According to rev-vdW-DF2, CH2N adsorbed on the Pt(111) surface has a net Bader charge on the adsorbate of -0.34 e, a work function change on adsorption (one adsorbate per 1.29 nm²) of -0.47 eV and a highest harmonic wavenumber of the adsorbate of 3099 cm-1. According to r2SCAN+rVV10, HNEtMe adsorbed on bare Mo(110) (adsorbed without dissociation, 0.89/nm²) has a net Bader charge on the adsorbate of -0.01 e and a work function change on adsorption of -1.02 eV. According to rev-vdW-DF2, CH2OH adsorbed on the Ni(111) surface has a net Bader charge on the adsorbate of -0.22 e, a work function change on adsorption (one adsorbate per 0.85 nm²) of -0.65 eV and a highest harmonic wavenumber of the adsorbate of 3527 cm-1. According to rev-vdW-DF2, H2O on Si-terminated tetragonal MoSi2(112) with 12.1 preadsorbed O atoms per nm² (simulation cell of 1.24 nm² in the surface plane) (remark: the surface itself rearranges; the layer has a lower arrangement that the search missed; may include a further rebuilding of the surface) has a net Bader charge on the adsorbate of -0.01 e, a work function change on adsorption of -0.50 eV and a highest harmonic wavenumber of the adsorbate of 3584 cm-1. According to r2SCAN+rVV10, HF adsorbed on GaN(0001) with OH on 3/4 of the top Ga atoms and H2O on the remaining 1/4 (adsorbed without dissociation, 0.95/nm²) (remark: the slab has an unscreened polarization field; the surface is metastable, as it has a lower form) has a net Bader charge on the adsorbate of -0.09 e and a vacuum level shift on adsorption of 0.31 eV. According to r2SCAN+rVV10, HNMe2 adsorbed on bare Co(0001) (coverage 1.19 per nm², intact) has a net Bader charge on the adsorbate of 0.06 e, a work function change on adsorption of -1.25 eV and a magnitude of the adsorbate's Hirshfeld spin moment of 0.06 μB. According to rev-vdW-DF2, RuCp adsorbed on Ru(0001) has a net Bader charge on the adsorbate of 0.12 e, a work function change on adsorption (one adsorbate per 1.02 nm²) of -0.83 eV and a highest harmonic wavenumber of the adsorbate of 3163 cm-1. According to r2SCAN+rVV10, MeNH2 adsorbed on bare anatase TiO2(101) (adsorbed without dissociation, 0.86/nm²) has a net Bader charge on the adsorbate of 0.12 e and a vacuum level shift on adsorption of -0.81 eV. According to rev-vdW-DF2, AlH3(N(CH3)3) adsorbed on Al/Sc-terminated Al3Sc(111) precovered with 10.3 Sc per nm² (1.16 nm² cell) (remark: it may split as it lands) has a net Bader charge on the adsorbate of -1.64 e, a work function change on adsorption of -1.15 eV and a highest harmonic wavenumber of the adsorbate of 3049 cm-1. According to rev-vdW-DF2, incoming O atom adsorbed on Rh(111) with 4.0 C per nm² already on the surface (simulation cell of 1.01 nm² in the surface plane) has a net Bader charge on the adsorbate of -0.72 e, a work function change on adsorption of 0.13 eV and a highest harmonic wavenumber of the adsorbate of 509 cm-1. According to r2SCAN+rVV10, SiMe3(NMe2) adsorbed on hydroxylated wurtzite ZnO(0001), with 5.6 bridging OH per nm² (adsorbed without dissociation, 0.92/nm²) (remark: the slab has an unscreened polarization field; a bond of the surface opens) has a net Bader charge on the adsorbate of 0.06 e and a vacuum level shift on adsorption of 0.20 eV. At the rev-vdW-DF2 level, Cu(cod) adsorbed on Cu(111) (cod: 1,5-cyclooctadiene) shows a net Bader charge on the adsorbate of 0.34 e, a work function change on adsorption (one adsorbate per 0.9 nm²) of -1.64 eV and a highest harmonic wavenumber of the adsorbate of 3030 cm-1. According to r2SCAN+rVV10, MeOH adsorbed on bare Cu2O(111) (coverage 0.81 per nm², intact) has a net Bader charge on the adsorbate of 0.06 e and a vacuum level shift on adsorption of -0.56 eV. According to r2SCAN+rVV10, TiF4 on α-cristobalite SiO2(101) with 4.9 single silanols per nm² (adsorbed without dissociation, 0.61/nm²) has a net Bader charge on the adsorbate of -0.08 e and a vacuum level shift on adsorption of 0.46 eV. At the rev-vdW-DF2 level, Si2(ads) on CoAl(110) with Al/Co termination shows a net Bader charge on the adsorbate of -0.10 e, a work function change on adsorption (one adsorbate per 0.91 nm²) of 0.04 eV and a highest harmonic wavenumber of the adsorbate of 302 cm-1. At the rev-vdW-DF2 level, H2 on O-precovered Ir(111) (5.8 O/nm²) (simulation cell of 1.03 nm² in the surface plane) (remark: a stray imaginary mode, so a lower structure may lie near; an adsorbed state may be short-lived; only a state on top of the layer, and a chemisorbed one may have been missed) shows a net Bader charge on the adsorbate of 0.01 e, a work function change on adsorption of -0.05 eV and a highest harmonic wavenumber of the adsorbate of 4197 cm-1. At the r2SCAN+rVV10 level, Ti(OMe)4 adsorbed on hydroxylated α-Al2O3(0001), with 15.3 bridging OH per nm² (coverage 0.73 per nm², intact) shows a net Bader charge on the adsorbate of -0.01 e and a vacuum level shift on adsorption of -0.18 eV. According to r2SCAN+rVV10, atomic H adsorbed on bare monoclinic ZrO2(001) (adsorbate density 0.93 nm^-2) (remark: the surface is metastable, as it has a lower form) has a net Bader charge on the adsorbate of 0.57 e, a vacuum level shift on adsorption of -0.11 eV and a magnitude of the adsorbate's Hirshfeld spin moment of 0.03 μB. According to rev-vdW-DF2, the Mo2N(001) slab (β phase, Mo/N termination) with Mo(HCl)N adsorbed (remark: some starts fell apart, so it may be short-lived) has a net Bader charge on the adsorbate of -0.45 e, a work function change on adsorption (one adsorbate per 1.08 nm²) of -0.64 eV and a highest harmonic wavenumber of the adsorbate of 2528 cm-1. At the r2SCAN+rVV10 level, N2 adsorbed on H-terminated Ge(100)-(2×1) with one H per dimer atom (adsorbed without dissociation, 0.78/nm²) shows a net Bader charge on the adsorbate of -0.03 e and a vacuum level shift on adsorption of 0.02 eV. At the r2SCAN+rVV10 level, RuO4 adsorbed on a free sheet of graphene (coverage 0.77 per nm², intact) shows a net Bader charge on the adsorbate of -0.26 e and a work function change on adsorption of 1.21 eV. At the r2SCAN+rVV10 level, Cr(CO)6 adsorbed on Si(100)-(2×1), with one Cl on each dimer atom (coverage 0.85 per nm², intact) shows a net Bader charge on the adsorbate of -0.02 e and a vacuum level shift on adsorption of 0.02 eV. At the r2SCAN+rVV10 level, atomic F adsorbed on the clean TiN(100) surface (adsorbate density 0.86 nm^-2) shows a net Bader charge on the adsorbate of -0.70 e, a work function change on adsorption of 0.55 eV and a magnitude of the adsorbate's Hirshfeld spin moment of 0.00 μB. At the r2SCAN+rVV10 level, AlMe2Cl adsorbed on AlN(10-10), with one NH2 on each top Al and one H on each top N (adsorbed without dissociation, 1.08/nm²) shows a net Bader charge on the adsorbate of 0.00 e and a vacuum level shift on adsorption of 1.01 eV. At the r2SCAN+rVV10 level, ZnEt2 adsorbed on fluorinated monoclinic HfO2(-111), with 18.3 F per nm² (adsorbed without dissociation, 0.76/nm²) (remark: the surface is metastable, as it has a lower form; a bond of the surface opens) shows a net Bader charge on the adsorbate of 0.13 e and a vacuum level shift on adsorption of -0.30 eV. According to r2SCAN+rVV10, MoF6 on unpassivated NiAl(110) (adsorbed without dissociation, 1.08/nm²) (remark: partly dissociated, with a bond stretched by over 18%) has a net Bader charge on the adsorbate of -2.19 e, a work function change on adsorption of 1.01 eV and a magnitude of the adsorbate's Hirshfeld spin moment of 1.22 μB. According to rev-vdW-DF2, CH2C(CH)N adsorbed on Si-terminated CoSi2(111) has a net Bader charge on the adsorbate of -2.23 e, a work function change on adsorption (one adsorbate per 1.12 nm²) of -0.41 eV and a highest harmonic wavenumber of the adsorbate of 3059 cm-1. According to r2SCAN+rVV10, atomic O adsorbed on bare tetragonal SrTiO3(001), TiO2-ended (adsorbate density 0.83 nm^-2) (remark: the real surface's reconstruction is left out) has a net Bader charge on the adsorbate of -0.52 e, a vacuum level shift on adsorption of 0.20 eV and a magnitude of the adsorbate's Hirshfeld spin moment of 0.00 μB. According to rev-vdW-DF2, TaCp(CO)2 adsorbed on N-terminated ε-TaN(10-11) has a net Bader charge on the adsorbate of -1.19 e, a work function change on adsorption (one adsorbate per 1.96 nm²) of -0.07 eV and a highest harmonic wavenumber of the adsorbate of 3171 cm-1. According to r2SCAN+rVV10, octafluorocyclobutane adsorbed on bare MgO(100) (adsorbed without dissociation, 0.71/nm²) has a net Bader charge on the adsorbate of -0.09 e and a vacuum level shift on adsorption of -0.20 eV. At the r2SCAN+rVV10 level, H2O2/H:4H-SiC(0001), with each top-layer Si bonded to a single H (adsorbed without dissociation, 1.02/nm²) (remark: at best metastable, as a reacted form is lower in r2SCAN+rVV10) shows a net Bader charge on the adsorbate of -0.02 e and a vacuum level shift on adsorption of 0.09 eV. According to r2SCAN+rVV10, AlMe2(OiPr) adsorbed on amorphous InGaZnO4 with 6.9 OH per nm² (adsorbed without dissociation, 0.86/nm²) (remark: one small patch, and a learned potential made the glass; the surface is metastable, as it has a lower form; a bond of the surface opens) has a net Bader charge on the adsorbate of 0.14 e and a vacuum level shift on adsorption of 0.13 eV.